DFT results

When Zn on Ga's site next to Zn on Ga's site in InGaZnO4 (space group P2/m) (Ga and Zn ordered in rows, charge +1, spin 3/2, about Cs symmetry, nucleus: O with 2 Ga at 1.91 to 2.15 Å and 2 Zn at 1.98 to 2.01 Å, 4.32 Å from the atom with the most spin, mean of 2 alike) is calculated with r²SCAN on HSE06 geometries (remark: the sign means little, as η is near 1), the ¹⁷O CQ is -2.35 MHz.

We ran rev-vdW-DF2 on B–H bond scission of BH* to B* + H* over Rh(111) (remark: this method missed its lab check) and found that its forward barrier Ea,fwd, referenced to the adsorbed reactant is 0.49 eV.

When a free-standing (-201) film of 6 cation layers cut from β (C2/m) Ga2O3 (indexed on a 12.2 × 3.0 × 5.8 Å cell, 2×1 cell, with 2 × (O replaced by NH) on each face per 45 Å² cell) is calculated with PBEsol on r²SCAN+rVV10 geometries (remark: not checked against measurements), the surface energy (mean of both faces, relative to the crystal and free NH3 and H2O at 0 K) is 1.16 J m⁻², the energy relative to the bulk β (C2/m) phase and free NH3 and H2O at 0 K is 270.5 meV per cation and the surface functionalization energy per O replaced by NH (from the bare film, reactant NH3, byproduct H2O, negative if downhill) is 0.343 eV.

We ran scalar-relativistic LDA on a single gas-phase pair of neutral K and Y atoms (lowest electronic state found, unrestricted calculation) (remark: unlike r2SCAN's) and found that its excess of α over β electrons at an interatomic distance of 0.6 Å is 0.00, its excess of α over β electrons at an interatomic distance of 1 Å is 0.00, its excess of α over β electrons at an interatomic distance of 1.2 Å is 2 and its excess of α over β electrons at an interatomic distance of 1.3 Å is 2.

We ran ωB97M-V//ωB97X-D3(BJ) on the gas-phase dissociation AlH(SiMe3) → AlH + SiMe3 (remark: not checked against measurements) and found that its BDE(0 K) is 1.38 eV.

When one impact of a neutral 15 eV Ar atom on Br-terminated Si(100)-(2×1) (one Br per dimer atom) (incident along the normal, aimed at a point 0.1 Å from the highest atom, which is Br, on a line that passes 0.10 Å from Br 2.1 Å above the top and 0.70 Å from Si at the top, slab at 0 K, at the moment of the greatest force on the projectile) is calculated with DFT-r2SCAN (remark: not checked against measurements; one trajectory, not a mean), the potential energy with respect to the substrate at rest and the projectile at infinite separation is 10.78 eV.

We ran rev-vdW-DF2 on benzene adsorbed on bare Ru(0001) (coverage 0.99 per nm², intact) and found that its d_min(C_ads-Ru_surf) is 2.15 Å.

When the reaction [C2H5S]* + HfCl4 → Cl* + [C2H5S]HfCl3 at a full inhibitor layer of ethanethiol (bound by EtSH + OH* → C2H5S* + H2O; 3.3 per nm²), less one molecule per cell, on non-crystalline HfO2 with 6.7 surface OH groups per square nanometer (slab cell with a surface area of 1.19 nm²) is calculated with optB88-vdW//r²SCAN+rVV10 (remark: not checked against measurements; in the adsorbed product the ligand only bridges to the surface; one patch of a glass that a learned potential made), the energy of the adsorbed products relative to the separated reactants is -1.46 eV.

We ran ωB97X-D3(BJ) on the reactant complex of the gas-phase protolysis Si(CH3)3(N(CH3)2) + HCOOH → Si(CH3)3(OCHO) + HN(CH3)2 (singlet) and found that its H–N distance (bond formed in the reaction) is 1.66 Å and its Mayer bond order of the H–N bond formed in the reaction is 0.15.

We ran detailed balance with unit sticking on optB88-vdW//rev-vdW-DF2 on SiH3OH* on Mo(111) (remark: the same calculation in rev-vdW-DF2 missed its lab check on binding energies) and found that its log10 of the rate constant for desorption in s⁻¹ at 200 °C is -2.0, its log10 of the rate constant for desorption in s⁻¹ at 300 °C is 1.3 and its log10 of the rate constant for desorption in s⁻¹ at 400 °C is 3.5.

When gaseous NbH3 (name: niobium trihydride) is calculated with ωB97M-V without VV10//ωB97X-D3(BJ) (remark: a structure keeps a stray imaginary mode), the μ is 0.12 D.

We ran B2GP-PLYP-D3(BJ)//ωB97X-D3(BJ) on the gas-phase ion-pair formation e⁻ + HfEt(NMe2) → Hf(NMe2)⁺ + C2H5⁻ + e⁻ (remark: not checked against measurements; the spin-orbit correction may lower a closed shell slightly too much) and found that its 0 K thermochemical limit for the reaction is 8.96 eV.

We ran LAK on r²SCAN geometries on an O atom (bonded to 2 In and 1 Ga; 3.61 Å from the defect) at an O vacancy holding one H (charge -1; as H on metal; the missing O was bonded to 1 Ga and 2 Zn; nearest metals Zn at 2.0 Å, Zn at 2.0 Å, Ga at 2.1 Å, In at 2.6 Å and Ga at 3.3 Å) in a-InGaZnO (In:Ga:Zn = 5:1:3) (remark: such values missed their lab check; a learned potential made the glass; metals trap two of the electrons, and in HSE06 such forms are almost never as stable as charge +1) and found that its nuclear quadrupole coupling constant C_Q of ¹⁷O is 3.73 MHz.

We ran PBE0-D3(BJ)//ωB97X-D3(BJ) on an intermediate in the gas-phase formation of ZnHCl and BH2Cl from ZnCl2 and BH3 via ligand exchange (singlet state, old and new bonds both present) (remark: not checked against measurements) and found that its 298 K enthalpy referenced to the isolated reactants is -72.3 kJ mol⁻¹.

When Hf0.5Zr0.5O2 with the monoclinic P21/c structure, Y acceptors on 6.25% of the cation sublattice, O-site vacancies (1.56%) providing charge compensation (coherent with the (111) plane of the polar phase at +1% biaxial strain, in its own most stable orientation, one SQS supercell (Hf15Zr15Y2O63)) is calculated with r²SCAN+rVV10 (remark: not checked against measurements; the monoclinic phase is strongly distorted), the mean static dielectric constant at fixed strain is 32.1, the static relative permittivity perpendicular to the film, strain fixed, long axis ~55° and twofold axis ~55° from the normal, normal in its acute angle is 27.3, the average ion-clamped dielectric constant ε∞ is 4.66, the lowest principal low-frequency permittivity at constant strain, electronic plus ionic is 17.8, the intermediate principal value of the clamped static dielectric tensor is 26.3 and the maximum principal static dielectric constant, strain-clamped is 52.2.

We ran HSE06 on r²SCAN geometries on the (111) ISF in In1 Sb1 (space group F-43m, No. 216) (εxx = εyy = +2% with x and y in the plane, one per 52 Å in a periodic cell) (remark: not checked against measurements; the cell has little or no gap) and found that its computed BGN is 0.120 eV, its valence band edge shift with respect to the perfect crystal is 0.108 eV, its E_CBM − E_CBM(perfect crystal) is -0.012 eV and its computed band gap of the unfaulted crystal is 0.188 eV.